Calculated properties

When the barium strontium magnesium silicide Ba4SrMg3Si4 (Pm) is calculated with r2SCAN, the average bond length from Sr to its 4 closest atoms is 3.135 Å and the average bond length from Mg to its 4 closest atoms is 2.959 Å.
We ran r²SCAN+rVV10 on the strontium lead oxide Sr5Pb3O8 (Imm2) and found that its average bond length from Sr to its 4 closest atoms is 2.571 Å.